Simulation summary

| compound | space group | case | method | result |
|---|---|---|---|---|
| CsCu4S3 | P4/mmm | Mn substituting for Cu, 1 in 16 | r2SCAN | density of electronic states g(E) within roughly 0.4 eV on either side of the Fermi level 0.453 states/eV per atom; spin polarization near the Fermi level 13.86 %; total magnetization of the cell 4.101 μ_B; max. atomic spin moment ms 4.032 μ_B |
| TmIn3 | Pm-3m | - | SCAN+rVV10 | ΔEf -0.51 eV/atom |